First-principles data

Calculations on Pt₅Au (#123) (ε_biax = +1.2% in the (001) plane) with SevenNet-0 (machine-learned potential) (remark: without LO-TO splitting) yield a top optical phonon of 129 cm⁻¹.